Task: estimate the RPA, on RPBE's structures result for tetragonal Mn2Si2Y(0 0 1) (space group I4/mmm) (sites: 1).
Answer: adsorption energy of H in the RPA -0.28 eV, adsorption energy of N in the RPA -1.26 eV and adsorption energy of H less that of N in the RPA 0.98 eV

Q: What does RPA, on RPBE's structures give for rhombohedral BrHf(0001) (space group R-3m) (sites: 1)?
A: The adsorption energy of H in the RPA is 0.36 eV.

Task: estimate the RPA, on RPBE's structures result for orthorhombic Pd2Zn(0 1 0) (space group Pnma).
Answer: adsorption energy of H in the RPA -0.32 eV

Task: estimate the RPA, on RPBE's structures result for cubic GdPd3(1 1 1) (space group Pm-3m).
Answer: adsorption energy of H in the RPA -0.77 eV

Q: What does RPA, on RPBE's structures give for tetragonal MnPt2Sc(1 1 0) (space group I4/mmm) (sites: 1)?
A: The adsorption energy of H in the RPA is -0.32 eV.

Task: estimate the RPA, on RPBE's structures result for L10 PtZn(1 0 1).
Answer: adsorption energy of H in the RPA -0.42 eV

Task: estimate the RPA, on RPBE's structures result for orthorhombic Cu3Li2Pd3(1 1 2) (space group Pmmm).
Answer: adsorption energy of H in the RPA -0.52 eV

Q: What does the study of adsorption in the RPA (on RPBE's orbitals and r2SCAN's structures) give for scheelite-type AsO4Pr(0 0 1) (sites: 1)?
A: The adsorption energy of H in the RPA is 1.05 eV.

Task: estimate the RPA, on RPBE's structures result for the (100) surface of rock-salt HfC (space group Fm-3m) (sites: 1).
Answer: adsorption energy of H in the RPA -0.44 eV

Q: What does RPA, on RPBE's structures give for orthorhombic Ca6Pd5(0 1 1) (space group Immm)?
A: The adsorption energy of H in the RPA is -0.49 eV, the adsorption energy of CO in the RPA is -0.67 eV and the adsorption energy of H less that of CO in the RPA is 0.17 eV.

Task: estimate the RPA, on RPBE's structures result for the (001) surface of MnPd3Ge2 (space group Pnma).
Answer: adsorption energy of H in the RPA -0.24 eV

Q: What does RPA, on RPBE's structures give for the (001) surface of Y2Ni5Cu5 (space group Pmmm) (sites: 1)?
A: The adsorption energy of H in the RPA is -0.70 eV.

Q: What does RPA, on RPBE's structures give for hexagonal Mg2Pd3Sc3(10-10) (space group P6_3/mcm)?
A: The adsorption energy of H in the RPA is -0.25 eV, the adsorption energy of CO in the RPA is -0.49 eV and the adsorption energy of H less that of CO in the RPA is 0.24 eV.

Q: What does RPA, on RPBE's structures give for tetragonal Pd6PtTa(0 0 1) (space group I4/mmm)?
A: The adsorption energy of H in the RPA is -0.41 eV, the adsorption energy of CO in the RPA is -1.46 eV and the adsorption energy of H less that of CO in the RPA is 1.05 eV.

Q: What does RPA, on RPBE's structures give for monoclinic NiRhSb6(1 1 0) (space group C2/m) (sites: 1)?
A: The adsorption energy of H in the RPA is -0.06 eV, the adsorption energy of S in the RPA is -0.55 eV and the adsorption energy of H less that of S in the RPA is 0.49 eV.

Task: estimate the RPA, on RPBE's structures result for L12 Pt3Sn(1 1 1).
Answer: adsorption energy of H in the RPA -0.71 eV, adsorption energy of CO in the RPA -1.29 eV and adsorption energy of H less that of CO in the RPA 0.58 eV

Q: What does RPA, on RPBE's structures give for hexagonal Ag3Pd3Sc2(0001) (space group P6_3/mmc)?
A: The adsorption energy of H in the RPA is -0.45 eV.

Task: estimate the the study of adsorption in the RPA (on RPBE's orbitals and r2SCAN's structures) result for cubic HfSe2(1 0 0) (space group Fd-3m) (sites: 1).
Answer: adsorption energy of H in the RPA 0.49 eV

Task: estimate the RPA, on RPBE's structures result for CaF2-type NiSi2(1 1 1) (sites: 1).
Answer: adsorption energy of H in the RPA -0.20 eV, adsorption energy of S in the RPA -0.75 eV and adsorption energy of H less that of S in the RPA 0.55 eV

Task: estimate the RPA, on RPBE's structures result for orthorhombic GePd3Sr4(0 0 1) (space group Pmm2).
Answer: adsorption energy of H in the RPA -0.47 eV, adsorption energy of CO in the RPA -1.05 eV and adsorption energy of H less that of CO in the RPA 0.58 eV

Task: estimate the RPA, on RPBE's structures result for η-Hf3N2(0001) (space group R-3m) (sites: 1).
Answer: adsorption energy of H in the RPA -1.22 eV

Q: What does RPA, on RPBE's structures give for tetragonal AsPo2SiZr2(0 0 1) (space group P-4m2) (sites: 1)?
A: The adsorption energy of H in the RPA is 0.61 eV.

Q: What does the study of adsorption in the RPA (on RPBE's orbitals and r2SCAN+rVV10's structures) give for orthorhombic Rb2S3(1 1 0) (space group Cmc2_1) (sites: 1)?
A: The adsorption energy of H in the RPA is 0.32 eV.

Task: estimate the RPA, on RPBE's structures result for tetragonal CoNbRu(1 1 0) (space group I4mm) (sites: 1).
Answer: adsorption energy of H in the RPA -0.69 eV